Relaxed structures from a DFT study of Ni(dmap)2 adsorbed on Ni/Si-terminated NiSi(111) precovered with 2.6 H per nm²

They can include metastable forms and reference structures, such as a clean host or a free molecule. Learned potentials proposed many of the starting structures, and made any amorphous part.

A slab (C10H28N2Ni57O2Si64), relaxed in rev-vdW-DF2 with the first 68 atoms held:
163
Lattice="12.7812 0 0 -2.3901 12.0786 0 0 0 27.5" pbc="T T F"
Si 12.391 1.375 6
Si 5.402 4.395 6
Si 11.195 7.415 6
Si 4.207 10.434 6
Ni 7.761 0.351 6.214
Ni 0.773 3.371 6.214
Ni 6.566 6.391 6.214
Ni -0.422 9.41 6.214
Si 2.795 2.331 6.349
Si 8.588 5.351 6.349
Si 1.6 8.37 6.349
Si 7.393 11.39 6.349
Si 8.068 2.721 6.425
Si 1.08 5.741 6.425
Si 6.873 8.76 6.425
Si -0.115 11.78 6.425
Ni 10.09 1.681 6.56
Ni 3.102 4.701 6.56
Ni 8.895 7.721 6.56
Ni 1.907 10.74 6.56
Si 5.46 0.657 6.774
Si 11.253 3.677 6.774
Si 4.265 6.697 6.774
Si 10.058 9.716 6.774
Ni 4.741 2.824 7.511
Ni 10.534 5.844 7.511
Ni 3.546 8.863 7.511
Ni 9.339 11.883 7.511
Ni 1.213 1.257 7.78
Ni 7.007 4.277 7.78
Ni 0.018 7.296 7.78
Ni 5.811 10.316 7.78
Si 7.483 0.404 8.517
Si 0.494 3.424 8.517
Si 6.288 6.443 8.517
Si -0.701 9.463 8.517
Ni 8.646 2.4 8.731
Ni 1.658 5.42 8.731
Ni 7.451 8.439 8.731
Ni 0.463 11.459 8.731
Si 10.668 1.36 8.866
Si 3.16 1.75 8.942
Si 3.68 4.379 8.866
Si 8.953 4.77 8.942
Si 9.473 7.399 8.866
Si 1.965 7.789 8.942
Si 2.485 10.419 8.866
Si 7.758 10.809 8.942
Ni 5.182 0.71 9.077
Ni 10.975 3.73 9.077
Ni 3.987 6.749 9.077
Ni 9.78 9.769 9.077
Si 6.345 2.706 9.291
Si -0.643 5.725 9.291
Si 5.15 8.745 9.291
Si -1.838 11.765 9.291
Ni -0.167 1.853 10.028
Ni 5.627 4.873 10.028
Ni -1.362 7.892 10.028
Ni 4.432 10.912 10.028
Ni 9.087 0.286 10.296
Ni 2.099 3.305 10.296
Ni 7.892 6.325 10.296
Ni 0.903 9.345 10.296
Si 8.368 2.453 11.033
Si 1.38 5.472 11.033
Si 7.173 8.492 11.033
Si 0.185 11.512 11.033
Ni 9.538 4.472 11.239
Ni 2.541 7.487 11.236
Ni 3.725 1.453 11.274
Ni 8.319 10.51 11.277
Si 5.753 0.371 11.428
Si 11.043 0.775 11.415
Si 11.572 3.417 11.405
Si 4.038 3.824 11.429
Si 4.558 6.42 11.433
Si 9.844 6.825 11.441
Ni 4.853 8.775 11.543
Si 10.331 9.421 11.451
Si 2.844 9.848 11.484
Ni -2.12 11.772 11.544
Ni 6.062 2.74 11.567
Ni -0.908 5.762 11.597
Si 7.252 4.726 11.74
Si 0.27 7.754 11.74
Si 1.43 1.718 11.783
Si 6.022 10.773 11.778
Ni 7.7 0.891 12.607
Ni 0.691 3.942 12.698
Ni 6.456 6.925 12.671
Ni -0.541 9.948 12.666
Ni 9.911 2.297 12.774
Ni 2.975 5.38 12.825
Ni 8.736 8.344 12.829
Ni 1.742 11.404 12.849
Ni 11.547 0.313 13.598
Ni 4.536 3.445 13.621
Si 9.174 4.36 13.619
Ni 10.316 6.424 13.644
Si 2.189 7.414 13.64
Si 3.396 1.381 13.686
Ni 3.358 9.498 13.694
Si 7.94 10.363 13.666
Si 11.8 2.607 13.84
Si 5.436 8.584 13.843
Si 6.458 2.343 13.93
Ni 6.859 4.576 13.896
Ni -0.146 7.683 13.886
Si -1.506 11.593 13.859
Ni 1.088 1.709 13.992
Si -0.455 5.492 13.999
Ni 5.649 10.791 13.971
Si 3.673 11.893 13.998
Si 4.899 5.741 14.074
Si 10.629 8.728 14.097
Si 9.36 0.614 14.279
Si 2.396 3.666 14.294
Si 8.108 6.591 14.283
Si 1.12 9.631 14.282
Ni 0.046 3.75 15.338
H 4.673 6.34 15.444
H 10.39 9.34 15.459
H 7.879 6.883 15.749
H 0.88 9.911 15.746
O 9.19 1.116 15.87
O 2.125 4.032 15.933
H 9.767 3.456 16.031
H 11.239 1.181 16.254
H 4.1 4.318 16.446
H 10.705 5.567 16.594
C 10.283 1.479 16.733
H 6.126 1.382 16.804
C 10.271 3.013 16.904
H 1.992 11.858 16.881
H 5.783 3.111 17.017
N 11.603 3.695 17.029
C 3.143 4.147 16.97
H 2.691 0.278 17.119
N 4.091 1.847 17.078
H 2.692 6.244 17.193
C 3.73 0.479 17.424
C 5.498 2.101 17.351
C 11.329 5.114 17.376
H -0.506 5.669 17.435
C 3.237 2.827 17.739
H 2.225 2.404 17.815
H 9.673 3.277 17.801
C 2.825 5.357 17.829
H 7.703 11.699 17.806
H -0.111 2.063 17.871
C 10.083 0.697 18.025
C -0.403 3.089 18.132
H 0.5 3.684 18.301
H 10.804 5.173 18.349
H 5.727 2.013 18.44
H 1.911 5.213 18.425
H 3.832 0.272 18.514
H 9.105 0.951 18.462
H 3.655 5.551 18.526
H 10.864 0.91 18.767
H 3.589 3.026 18.779
H 11.783 3.075 19.065

A slab (C10H28N2Ni57O2Si64), relaxed in rev-vdW-DF2 with the first 68 atoms held:
163
Lattice="12.7812 0 0 -2.3901 12.0786 0 0 0 27.5" pbc="T T F"
Si 12.391 1.375 6
Si 5.402 4.395 6
Si 11.195 7.415 6
Si 4.207 10.434 6
Ni 7.761 0.351 6.214
Ni 0.773 3.371 6.214
Ni 6.566 6.391 6.214
Ni -0.422 9.41 6.214
Si 2.795 2.331 6.349
Si 8.588 5.351 6.349
Si 1.6 8.37 6.349
Si 7.393 11.39 6.349
Si 8.068 2.721 6.425
Si 1.08 5.741 6.425
Si 6.873 8.76 6.425
Si -0.115 11.78 6.425
Ni 10.09 1.681 6.56
Ni 3.102 4.701 6.56
Ni 8.895 7.721 6.56
Ni 1.907 10.74 6.56
Si 5.46 0.657 6.774
Si 11.253 3.677 6.774
Si 4.265 6.697 6.774
Si 10.058 9.716 6.774
Ni 4.741 2.824 7.511
Ni 10.534 5.844 7.511
Ni 3.546 8.863 7.511
Ni 9.339 11.883 7.511
Ni 1.213 1.257 7.78
Ni 7.007 4.277 7.78
Ni 0.018 7.296 7.78
Ni 5.811 10.316 7.78
Si 7.483 0.404 8.517
Si 0.494 3.424 8.517
Si 6.288 6.443 8.517
Si -0.701 9.463 8.517
Ni 8.646 2.4 8.731
Ni 1.658 5.42 8.731
Ni 7.451 8.439 8.731
Ni 0.463 11.459 8.731
Si 10.668 1.36 8.866
Si 3.16 1.75 8.942
Si 3.68 4.379 8.866
Si 8.953 4.77 8.942
Si 9.473 7.399 8.866
Si 1.965 7.789 8.942
Si 2.485 10.419 8.866
Si 7.758 10.809 8.942
Ni 5.182 0.71 9.077
Ni 10.975 3.73 9.077
Ni 3.987 6.749 9.077
Ni 9.78 9.769 9.077
Si 6.345 2.706 9.291
Si -0.643 5.725 9.291
Si 5.15 8.745 9.291
Si -1.838 11.765 9.291
Ni -0.167 1.853 10.028
Ni 5.627 4.873 10.028
Ni -1.362 7.892 10.028
Ni 4.432 10.912 10.028
Ni 9.087 0.286 10.296
Ni 2.099 3.305 10.296
Ni 7.892 6.325 10.296
Ni 0.903 9.345 10.296
Si 8.368 2.453 11.033
Si 1.38 5.472 11.033
Si 7.173 8.492 11.033
Si 0.185 11.512 11.033
Ni 3.72 1.452 11.245
Ni 8.325 10.501 11.236
Ni 9.527 4.465 11.267
Ni 2.526 7.502 11.266
Si 5.725 0.369 11.428
Si 11.536 3.373 11.424
Si 4.532 6.408 11.441
Si 9.831 6.829 11.423
Si 10.325 9.425 11.41
Si 11.025 0.782 11.473
Si 4.014 3.827 11.508
Si 2.857 9.841 11.453
Ni -2.143 11.793 11.542
Ni 6.023 2.739 11.558
Ni -0.934 5.738 11.567
Ni 4.872 8.77 11.565
Si 1.44 1.7 11.744
Si 7.24 4.715 11.742
Si 0.251 7.725 11.74
Si 6.057 10.759 11.734
Ni 7.638 0.862 12.645
Ni 0.703 3.885 12.569
Ni 6.523 6.922 12.589
Ni -0.579 9.931 12.633
Ni 9.92 2.316 12.838
Ni 8.757 8.372 12.819
Ni 1.76 11.381 12.839
Ni 2.934 5.409 12.928
Si 3.382 1.342 13.624
Ni 10.322 6.423 13.607
Si 7.998 10.415 13.641
Ni 11.507 0.423 13.692
Ni 4.55 3.442 13.73
Si 9.186 4.377 13.66
Ni 3.353 9.414 13.662
Si 6.63 2.492 13.831
Ni 1.031 1.649 13.909
Ni 6.905 4.691 13.926
Si -0.545 5.306 13.93
Ni -0.136 7.556 13.909
Si 5.364 8.425 13.916
Ni 5.664 10.641 13.886
Si -1.649 11.52 13.852
Si 11.85 2.802 14
Si 5.001 5.865 13.966
Si 1.155 9.459 13.988
Si 10.65 8.711 14.089
Si 3.678 11.753 14.085
Si 2.24 7.274 14.212
Si 9.277 0.557 14.279
Si 2.291 3.543 14.264
Si 8.151 6.666 14.286
Ni 3.547 5.205 15.411
H 5.859 0.223 15.484
H 10.453 9.215 15.501
H 9.026 0.856 15.739
H 7.917 7.037 15.734
O 1.909 3.96 15.906
O 2.429 6.965 15.917
H 0.479 8.639 16.412
H 3.207 9.678 16.432
H 4.831 2.596 16.477
H 3.187 1.533 16.581
H 1.427 1.339 16.674
H 6.185 3.713 16.656
H -1.074 6.581 16.687
H 4.415 8.452 16.847
H 0.497 5.809 17.011
C 2.293 1.828 17.146
C 5.247 3.377 17.118
C 2.359 7.785 17.113
C 3.435 8.862 17.134
C 2.069 3.333 17.197
N 4.324 4.53 17.223
H 5.934 5.887 17.346
C 0.963 8.371 17.386
C -0.346 6.326 17.488
H 1.105 3.495 17.716
C 5.059 5.598 17.942
H 2.54 7.08 17.942
H 1.097 9.316 17.936
C 3.099 4.165 17.985
H -1.687 8.651 17.975
H 5.457 2.97 18.126
H 4.419 6.473 18.084
H 3.511 9.286 18.148
H 2.388 1.442 18.174
H -0.84 5.639 18.194
N 0.117 7.512 18.201
H 2.612 5.109 18.269
C -1.009 8.249 18.76
H 3.374 3.635 18.918
H 5.399 5.234 18.931
H 11.184 7.583 19.407
H -0.641 9.09 19.366
